{"formula": "thermal atomic layer deposition of Mo on Mo(110) from MoBr4 and Si2H6, with MoBr4 dosed first", "case": "doses: 10 Pa for 2 s then 100 Pa for 10 s, with 5 s purges", "xc": "a mean-field microkinetic model on optB88-vdW//rev-vdW-DF2 (worse than guessing on published processes)", "remark": "this model missed its lab check; no growth of Mo, with solid MoSi2 favoured; that may be false, as this functional puts deposition too far uphill", "net areal density of Mo atoms added per cycle at 100 °C [atoms/nm²]": 0.00}